Computed values

DFT-r2SCAN predicts that Ba$_2$Pt$_5$Au$_5$ [Pmmm, orthorhombic] has a reflectivity (450 nm) of 52 %, a reflectivity (550 nm) of 55 %, a reflectivity (633 nm) of 57 % and a reflectivity (650 nm) of 57 %.
r2SCAN+U predicts that Ca$_2$TaMoO$_6$ [P2$_1$/c, monoclinic] has an elastic constant C$_{44}$ of 86.2 GPa, an elastic constant C$_{55}$ of 71.9 GPa, an elastic constant C$_{66}$ of 115 GPa, an elastic constant C$_{15}$ of -4.0 GPa, an elastic constant C$_{25}$ of -10.1 GPa and an elastic constant C$_{35}$ of 21.3 GPa.
DFT-HSE06 gives Li$_3$AuO$_2$ [P4$_2$/mnm, tetragonal] a theoretical band gap of 3.8 eV.
GW (G0W0@r2SCAN) predicts that In$_2$TeS$_4$ [I4/m, tetragonal] has a theoretical band gap of 2.6 eV.
DFT-r2SCAN predicts that LiLaZn2H8 [P-3] has an in-plane (ab) hole effective mass of 0.82 m0 and a hole effective mass along [001] of 1.0 m0.
DFT-r2SCAN predicts that ordered Zr$_{0.25}$Ti$_{0.75}$Sb$_{0.5}$As$_{0.5}$ [P3m1, trigonal] has a Bader partial charge averaged over Zr sites of 1.53 e, a Bader partial charge averaged over Ti sites of 1.38 e, a Bader partial charge averaged over Sb sites of -1.17 e and a Bader partial charge averaged over As sites of -1.66 e.
DFT-r2SCAN predicts that Pt$_{15}$CuZn$_4$ [P4/mmm, tetragonal] has a CIELAB lightness L* of 85, a CIE 1976 a* coordinate of -1, a CIELAB b* of 4 and a CIELAB chroma of 4.
r2SCAN+rVV10 gives K3GaSb2 [Ibam] an electric field gradient V$_{zz}$ at Ga of 0.80 ×10²¹ V/m², a η of the EFG at Ga of 0.16, a Ga quadrupolar coupling constant C$_Q$ (absolute value) of 3.29 MHz, a Ga NQR frequency ν$_{NQR}$ (highest line) of 1.65 MHz, an electric field gradient V$_{zz}$ at Sb of -24.2 ×10²¹ V/m² and a η of the EFG at Sb of 0.43.
r2SCAN+rVV10 gives C16H15N3O4 [P-1] a ΔE(VB1–VB2) of 0.00 eV.
DFT-r2SCAN gives Ba$_2$ScNbS$_6$ [R$\bar{3}$m, rhombohedral] a ΔE(VB1–VB2) of 0.07 eV.
DFT-r2SCAN predicts that BaIr$_2$Sn$_2$ [I4/mmm, tetragonal] has a CIELAB lightness L* of 73, a CIE 1976 a* coordinate of -2, a CIELAB b* of -1 and a CIELAB chroma of 2.
DFT-r2SCAN gives Ca$_2$NiRuSn$_4$ [Amm2, orthorhombic] a D(E$_F$) of 0.37 per eV per atom.
DFT-r2SCAN gives Y7InS5 [Cmcm] an E$_{form}$ of -1.9 eV atom⁻¹.
DFT-r2SCAN predicts that Ni$_3$Ge$_4$ [C2/m, monoclinic] has a bulk resistivity times mean free path along the axis where the product is largest of 23.2 ×10⁻¹⁶ Ω m².
DFT-HSE06 predicts that CsRb$_4$CuP$_2$ [P6$_3$/mmc, hexagonal] has a theoretical band gap of 0.9 eV.
DFT-r2SCAN gives CaGeF4 [Amm2] a 4s orbital population per Ge atom (occupied states) of 1.8, an occupied Ge 4s band centre relative to the VBM of -4.13 eV, a 4p orbital population per Ge atom (occupied states) of 0.9, an occupied Ge 4p band centre relative to the VBM of -4.51 eV, a 2p orbital population per F atom (occupied states) of 5.7 and an occupied F 2p band centre relative to the VBM of -3.96 eV.